Computed values

[transition-state theory on HSE06-D3(BJ)//r²SCAN+rVV10] amorphous Si3N4 with 4.3 NH2 and 4.3 NH per nm², bis(ethylcyclopentadienyl)ruthenium adsorbed, 1.16 nm² cell, gas at 10 Pa (remark: not checked against measurements; crowded by its periodic images; one patch of a glass that a learned potential made; the slab has a lower form): log10 of the equilibrium fractional coverage by the intact molecule, ignoring reactions (250 °C) = -4.4
[HSE] bixbyite indium oxide, Fe incorporated on the In sublattice, lowest formation energy configuration for each q (remark: the supercell may bias an open shell's anisotropy; its two charges lie on unlike sites or axes; not checked against measurements): transition level above the valence band top at a hydrostatic volume change of -1.5% (+2/+1) = 0.387 eV, transition level above the valence band top at a hydrostatic volume change of +1.5% (+2/+1) = 0.358 eV, transition level above the valence band top at -2% biaxial strain in the (001) plane in the most favourable orientation (+2/+1) = 0.346 eV, transition level above the valence band top at +2% biaxial strain in the (001) plane in the most favourable orientation (+2/+1) = 0.306 eV, transition level above the valence band top at -1% strain under uniaxial stress along [110] in the most favourable orientation (+2/+1) = 0.345 eV, transition level above the valence band top at +1% strain under uniaxial stress along [110] in the most favourable orientation (+2/+1) = 0.342 eV
[ωB97M-V//ωB97X-D3(BJ)] gas-phase DEA reaction BrF3 + e⁻ → BrF2⁻ + F (remark: not checked against measurements): thermochemical threshold energy at 0 K = -2.17 eV
[HISS + transition-state theory with a kT/h prefactor] oxygen vacancy near the a-Al2O3/a-InGa3Zn2O8 interface, 5.1 Å into the amorphous Al2O3 from interface 2, total charge 0, reaction: the O vacancy + H2 → 2 H on its cations (remark: one path at one site in one model; the reactants have a lower arrangement; not checked against measurements): log10 of the zero-point-corrected forward rate per second (at 125 °C) = 2.5, log10 of the zero-point-corrected forward rate per second (at 400 °C) = 7.0
[ωB97M-V//ωB97X-D3(BJ)] gas-phase dissociative ionization e⁻ + TiMeF → TiMe⁺ + F + 2 e⁻ (remark: not checked against measurements): thermochemical threshold energy at 0 K = 12.65 eV
[rev-vdW-DF2] adlayer of atomic I on Al-terminated γ-TiAl(110), cell cross-section 1.37 nm^2: work function (0.7 per nm²) = 4.48 eV, mean Bader charge per adsorbate (0.7 per nm²) = -0.71 e, work function (2.2 per nm²) = 4.70 eV, mean Bader charge per adsorbate (2.2 per nm²) = -0.70 e, work function (3.7 per nm²) = 4.71 eV, mean Bader charge per adsorbate (3.7 per nm²) = -0.69 e
[transition-state theory on r²SCAN+rVV10] Cu2O(100) with 5.6×10¹⁴ cm⁻² bridging OH (copper native oxide model), reaction [C4H9S]* + MoCl5 → Cl* + [C4H9S]MoCl4 at a full inhibitor layer of butanethiol (bound by BuSH + OH* → C4H9S* + H2O; 5.6 per nm²), A = 1.43 nm², P = 10 Pa (remark: not checked against measurements; a higher saddle may lie on the way; a surface atom is drawn up, over an unknown barrier; from a constrained structure, not a true saddle; includes a rearrangement of the surface; other bonds change too; the adsorbed precursor is ionized, so this holds only at about one per cell; the top may be a constrained point on the way into the layer; with estimated vibrations): log10 of the net rate per site in s⁻¹, ignoring competing reactions (250 °C) = -14.0, log10 of the net rate per site in s⁻¹, ignoring competing reactions (400 °C) = -10.9, log10 of the net rate per site in s⁻¹, ignoring competing reactions (550 °C) = -8.8
[r²SCAN] rutile TaO2 in P42/mnm, r2SCAN structure (remark: the lattice has imaginary phonons at 295 K in one or more functionals): ballistic conductance per area (across the (001) plane) = 0.894 ×10¹⁵ S/m², ballistic conductance per area (across the (100) plane) = 0.385 ×10¹⁵ S/m², ballistic conductance per area (across the (110) plane) = 0.381 ×10¹⁵ S/m², ballistic conductance per area (across the (101) plane) = 0.824 ×10¹⁵ S/m², ballistic conductance per area (across the (111) plane) = 0.775 ×10¹⁵ S/m²
[HSE06 on r²SCAN+rVV10 geometries] the 180° domain wall on (100) in polar orthorhombic (Pca21) HfO2, with the tetragonal pattern kept and the polar layers shifted by half a cell, strained across the polar axis by 0% along a and -3% along b (remark: not checked against measurements; no true barrier, as the top lies below an end in this method): barrier for the whole wall to move one step (with oxygen staying in its cation tetrahedron) = -5.0 mJ/m²
[r²SCAN] gallium zinc oxide (amorphous, 1 Ga per 1 Zn), Zn atom (bonded to 4 O; 3.02 Å from the defect) at an O vacancy holding one H (charge +1; as H on metal; the missing O was bonded to 2 Ga and 2 Zn; nearest metals Zn at 1.8 Å, Zn at 2.0 Å, Ga at 2.5 Å, Zn at 3.0 Å and Ga at 3.0 Å) (remark: not checked against measurements; a learned potential made the glass; without the cell's charged background, about 0.2 eV higher per unit of positive charge; with the core hole its sign may differ): initial-state Zn 1s binding-energy shift (relative to its element's mean in the defect-free film) = -0.18 eV, initial-state Zn 1s binding-energy shift (relative to the same atom without the defect) = -0.03 eV
[r²SCAN-D4//ωB97X-D3(BJ)] gaseous GeH3I, name: iodogermane (remark: not checked against measurements): adiabatic ionization energy = 9.28 eV, adiabatic electron affinity = 0.83 eV
[rev-vdW-DF2 on r²SCAN+rVV10 geometries] hydrogenated amorphous silicon, with 10% H (modelled as H12Si108), reaction Si-Si + NH3 → Si-NH2 + H-Si of one molecule with one Si-Si bond, at one 2.45 Å bond picked for a low product, with the attacked Si bonded to 1 H and 3 Si, and the leaving Si to 4 Si at angles of 109°, 119° and 122° to the bond (remark: barely checked against measurements; a learned potential made the glass; some cells of the glass have a lower form; probably about 0.2 eV too low, to judge by coupled cluster on molecules; the highest of 2 saddles; the energy may include a settling of the glass): transition-state energy (relative to the free gas and the empty glass) = 0.44 eV
[r²SCAN + T-matrix and Boltzmann transport] zinc oxide (ZnO), As incorporated on the O sublattice, neutral charge state, 1 unpaired electron, defect concentration 1 × 10²⁰ cm⁻³ (remark: this method missed its lab check; leaves out scattering by the defect's spin or reorientation; the longest shear waves are probably too slow): mean phonon-defect scattering rate (0.5 THz) = 0.31 ns⁻¹, mean phonon-defect scattering rate (1 THz) = 5.5 ns⁻¹
[HSE06 ΔSCF] Si4O5N2-on-silicon system with (001) substrate orientation, Si atom (bonded to 1 O at 1.64 Å, 2 N at 1.73 to 1.76 Å and 1 Si at 2.52 Å; 1.4 Å from the defect's centre; 5.0 Å into the amorphous Si4O5N2 from the interface) at an O vacancy (charge 0; 4.8 Å into the amorphous Si4O5N2 from the interface) in a stack (remark: atoms' shifts narrowly missed their lab check; one small model of the interface; the frozen core made Si's shifts 12% too large in test molecules; includes this model's interface dipole): core-level Si 2p binding-energy shift (relative to the mean line inside the Si without the defect) = 2.64 eV
[transition-state theory on optB88-vdW//r²SCAN+rVV10] bare W(110) slab, (cyclopentadienyl)tris(dimethylamido)hafnium adsorbed on a full inhibitor layer of pyridine (bound by pyridine → C5H4N* + ½ H2; 4.7 per nm²), less one molecule per cell,, A = 1.48 nm², P = 10 Pa (remark: not checked against measurements; with estimated vibrations): log10 of the equilibrium fractional coverage by the intact molecule, ignoring reactions (250 °C) = -5.2
[transition-state theory on rev-vdW-DF2//r²SCAN+rVV10] HfF4 in the amorphous phase, ligand transfer F* + SiCl2(CH3)2 → Cl* + SiFCl(CH3)2, which hands Cl to a top Hf atom (originally bonded to 6 F), 1.39 nm^2 surface supercell (remark: r2SCAN+rVV10 missed its lab check on barriers; one site of one small amorphous model): log10 of the rate of crossing the barrier in s⁻¹ (from the gas at 1 Torr, per free site, 150 °C) = -1.2, log10 of the rate of crossing the barrier in s⁻¹ (from the gas at 1 Torr, per free site, 250 °C) = -1.1, log10 of the rate of crossing the barrier in s⁻¹ (from the gas at 1 Torr, per free site, 350 °C) = -0.9, log10 of the rate constant of crossing the barrier in s⁻¹ (from the adsorbed state, 150 °C) = 4.4, log10 of the rate constant of crossing the barrier in s⁻¹ (from the adsorbed state, 250 °C) = 5.9, log10 of the rate constant of crossing the barrier in s⁻¹ (from the adsorbed state, 350 °C) = 6.9
[r²SCAN (VASP)] GaAs in F-43m, interstitial Li at the extrinsic stacking fault on (111), charge +1: Bader charge of Li (on the lowest site in or beside the fault) = 0.9 e, shortest Li-As distance (on the lowest site in or beside the fault) = 2.497 Å, Bader charge of Li (far from the fault) = 0.9 e, shortest Li-As distance (far from the fault) = 2.496 Å
[transition-state theory on r²SCAN+rVV10] bare Ru(0001) slab, reaction Hf(NMe2)4 → Hf(NMe2)3* + NMe2* (Hf(NMe2)4 = tetrakis(dimethylamido)hafnium) at a full inhibitor layer of methoxytrimethylsilane (bound by SiMe3(OMe) → SiC4H11O* + ½ H2; 2.5 per nm²), less one molecule per cell,, A = 1.57 nm², P = 10 Pa (remark: not checked against measurements; from a constrained structure, not a true saddle; with estimated vibrations): log10 of the prefactor of the reaction from the adsorbed state in s⁻¹ (250 °C) = 13.1, log10 of the rate constant of the reaction from the adsorbed state in s⁻¹ (250 °C) = 9.4
[HSE] germanium-doped Pca2_1 ZrO2 (6.25% of cation sites) with the dopants filling neighbouring cation planes perpendicular to the polar c axis successively, stress-free Zr30Ge2O64 cell, monodomain, 1 = long axis, 3 = polarization direction with fluorite as the nonpolar reference (remark: not checked against measurements): elastic constant C11 = 274 GPa, elastic constant C22 = 382 GPa, elastic constant C33 = 399 GPa, elastic constant C23 = 136 GPa, elastic constant C13 = 85 GPa, elastic constant C12 = 113 GPa
[ωB97X-D3(BJ)] the reactant complex of the gas-phase reaction HfI4 + SiH(OSiH3)3 → HfHI3 + SiI(OSiH3)3, singlet; second reactant: a molecular model of a hydride; surface modeled: silica: Si-I distance (bond that the reaction forms) = 3.64 Å, Si-I Mayer bond order (bond that the reaction forms) = 0.03
[ωB97M-V/C-PCM//B3LYP-D4] aqueous cleavage of the Ge-Si bond of Ge(OSiH3)3-SiH3 (a cluster model of SiGe under its native oxide) by F⁻, associative attack at 1 molar etchant, with 3 more water molecules included explicitly (remark: this method missed its lab check; the change with temperature is unreliable; B3LYP-D4 and ωB97M-V disagree, so the saddle may be misplaced; ωB97M-V's barriers for Ge and SiGe are far above those from measured etch rates): log10 of the Eyring rate per bond in s⁻¹ (80 °C, 1 mol/L of etchant) = -11.1
[RPBE] Ni migration along the Σ5 (210)[001] symmetric tilt grain boundary in fcc Ag (remark: the same calculation in r2SCAN missed its lab check): migration barrier of the pair of substitutional Ni and a vacancy on Ag sites (along [001]) = 0.74 eV, migration barrier of the pair of substitutional Ni and a vacancy on Ag sites (along [1-20]) = 0.82 eV
[r²SCAN] TiB2 in P6/mmm, H trapped at a vacancy of B (remark: not checked against measurements): log10 of the vacancies per host atom needed to trap half of the H (100 °C) = -24.8, log10 of the vacancies per host atom needed to trap half of the H (400 °C) = -14.2, log10 of the vacancies per host atom needed to trap half of the H (800 °C) = -9.2
[r²SCAN+rVV10] a-SiO2 (4.1 OH/nm²), band of the symmetric C-H stretch of CH2 bonded to C and N (2 modes per cell) at the reacting site after the step O-H* + Hf(NEtMe)4 → O-Hf(NEtMe)3* + HNEtMe, supercell cross-section 1.5 nm² (remark: such values missed their lab check in r2SCAN+rVV10; one small patch, and a learned potential made the glass; the product may have lower forms): harmonic wavenumber (intensity-weighted mean) = 2928 cm-1, anharmonic wavenumber (Morse estimate) = 2790 cm-1, harmonic wavenumber with D in place of H = 2130 cm-1
[r²SCAN] interstitial O near the a-SiO2/a-InGaZnO4 interface, 2.9 Å into the amorphous InGaZnO4 from interface 2, bonded to 2 O + 1 Zn at charge +2, bonded to 1 In + 1 Si + 2 Zn at charge -2, Fermi level at the VBM of amorphous InGaZnO4, against O2 molecules (remark: one site in one model; not checked against measurements): formation energy (charge +2) = 0.62 eV, formation energy (charge 0) = 0.66 eV
[transition-state theory on HSE06-D3(BJ)//r²SCAN+rVV10] Si(100)-(2×1), with one Cl on each dimer atom, etch step (*Ge)(*Si)(*SiCl)SiCl + HCl(g) → (*Si)(*SiCl)SiCl2 + *GeH (HCl breaking the Si-Ge back bond; Ge in place of one of the site's Si neighbours), 1.18 nm² cell (remark: r2SCAN+rVV10 missed its lab check on barriers): log10 of the rate of crossing the barrier in s⁻¹ (from the gas at 1 Torr, per free site, 25 °C) = -23.3, log10 of the rate of crossing the barrier in s⁻¹ (from the gas at 1 Torr, per free site, 250 °C) = -12.1, log10 of the rate of crossing the barrier in s⁻¹ (from the gas at 1 Torr, per free site, 600 °C) = -6.0, log10 of the rate constant of crossing the barrier in s⁻¹ (from the adsorbed state, 25 °C) = -17.2, log10 of the rate constant of crossing the barrier in s⁻¹ (from the adsorbed state, 250 °C) = -5.2
[a collision-limit estimate on PBE0-D3(BJ)] the gas-phase reaction Te(iPr)2 → Te(iPr) + iPr (remark: not checked against measurements): log10 of an upper bound on the high-pressure rate constant in s⁻¹ (200 °C) = -1.4, log10 of an upper bound on the high-pressure rate constant in s⁻¹ (300 °C) = 2.4, log10 of an upper bound on the high-pressure rate constant in s⁻¹ (400 °C) = 5.1
[DD-r²SCAN] zinc-blende InP in F-43m, vacancy of P, net spin 0 μB at charge +1 and 1 μB at charge 0 (remark: one charge is never the lowest (negative U)): mass-weighted displacement ΔQ between the charge states (+1/0) = 6.81 amu^½ Å, largest displacement of an atom between the charge states (+1/0) = 0.58 Å
[r²SCAN] InGaZnO4 (amorphous, quench rate = 270 K/ps), Ga atom (bonded to 4 O; 3.08 Å from the defect) at interstitial H (charge -1; as H on metal; nearest metals Ga at 1.7 Å, Zn at 1.8 Å, Zn at 2.6 Å, In at 3.0 Å and Ga at 3.1 Å) (remark: not checked against measurements; a learned potential made the glass; usually not the lowest form at this charge; without the cell's charged background, about 0.2 eV higher per unit of positive charge; with the core hole its sign may differ): initial-state Ga 1s binding-energy shift (relative to its element's mean in the defect-free film) = -0.10 eV, initial-state Ga 1s binding-energy shift (relative to the same atom without the defect) = 0.04 eV
[HISS] zinc-blende Si0.5Ge0.5 in F-43m, #216, vacant Ge site, ordered-alloy cell, N↑ − N↓ equivalent to 2 μB with defect charge -2 and 1 μB with defect charge -3 (remark: the same atoms are lower as another defect; the spin is unsure; it has rearranged away from the named sites): mass-weighted displacement ΔQ between the charge states (-2/-3) = 12.21 amu^½ Å, largest displacement of an atom between the charge states (-2/-3) = 1.99 Å
[HSE06 on r²SCAN+rVV10 geometries] wurtzite Al0.75Sc0.25N with Ga on 8.33% of the cation sites, (0001) film at -3% biaxial strain, one quasi-random Al32Sc12Ga4N48 cell, lowest unconstrained path found for polarization reversal in 48 formula units: calculated band gap (at the transition state) = 4.50 eV
[ωB97M-V//ωB97X-D3(BJ)] gas-phase dissociation SnH3(NEt2)⁻ → SnH2(NEt2)⁻ + H (remark: not checked against measurements; the ion is at best metastable): dissociation energy at 0 K = 0.91 eV